Computed values

* OH-terminated α-cristobalite SiO₂(101) bearing 4.9 single Si–OH groups per square nanometer, C atom (in C7H13N2Zr; bonded to H, 2 C and Zr; one of 5 alike) of the adsorbed product of the step O-Zr(C5H5)(NMe2)2* + NH3 → O-Zr(C5H5)(NH2)(NMe2)* + HNMe2 (earlier: ZrCp(NMe2)3 binds at O-H and loses NMe2 as HNMe2), coverage 0.61 per nm²: PBEsol ΔSCF on r²SCAN+rVV10 geometries (remark: not checked against measurements; the product may have lower forms) core-level C 1s binding-energy shift (relative to C bonded to H, 2 C and Zr in gaseous ZrCp(NMe2)3) 0.37 eV